DFT results

Calculations on body-centered cubic metallic lithium (r2SCAN-relaxed structure) with GGA-PBEsol yield a product ρλ of resistivity and mean free path (constant mean free path) of 9.66 ×10⁻¹⁶ Ω m². Calculations on the gas-phase dissociation ZnCl(dmp)⁺ → Zn(dmp)⁺ + Cl (dmp: 3-dimethylaminopropyl) with ωB97M-V//ωB97X-D3(BJ) (remark: not checked against measurements) yield a dissociation energy at 0 K of 2.62 eV. With optB88-vdW//rev-vdW-DF2, we obtain for atomic H adlayer on Mo(111) (slab cell with a surface area of 1.2 nm²) a mean formation energy per adsorbate (17.5 per nm², against H2(g)) of -0.42 eV. Calculations on gaseous Ta(SH)3 (name: tris(sulfanyl)tantalum) with CCSD(T)//ωB97X-D3(BJ) (remark: not checked against measurements) yield an anion vertical detachment energy (the anion is rearranged) of 2.04 eV.